Simulation summary

When Cs2KLuCl6 in Fm-3m, cubic is calculated with HSE06, the calculated energy gap is 6.67 eV.

When CaBiO3 in R3 is calculated with HSE06, the calculated energy gap is 2.82 eV.

When SrErCuS3 in Cmcm, orthorhombic is calculated with HSE06 (remark: 4f levels left out), the calculated energy gap is 2.25 eV.

When Ca2MnBr6 in C2/m is calculated with HSE06, the calculated energy gap is 4.72 eV.